First-principles data

Calculations on the reaction La(CH3COO)3* → La vacancy + La(CH3COO)3(g) at a top La atom (originally bonded to 8 Cl) on LaCl3 (10-10) (1.96 nm^2 surface supercell) with ωB97M-V//r2SCAN+rVV10 (remark: not checked against measurements) yield a desorption energy of the etch product of 5.69 eV. With DD-PBE0 on HSE06 geometries, we obtain for a sulfur atom occupying a nitrogen lattice site next to a germanium atom occupying an aluminum lattice site (SN–GeAl) in 2H-AlN (charge +1, spin 1/2, about Cs symmetry, nucleus: Al with 4 N at 1.89 to 1.90 Å, 3.33 Å from the atom with the most spin) (remark: this charge is never the stable one; the isotropic part lacks core polarization) an isotropic ²⁷Al hyperfine coupling a of 33.6 MHz and an axial ²⁷Al hyperfine coupling b (A∥ = a + 2b) of 2.49 MHz.